Simulation summary

Q: What does r2SCAN give for Cu3As2O8 in P-1 (remark: not the ground state)?
A: The calculated electronic band gap is 0.85 eV.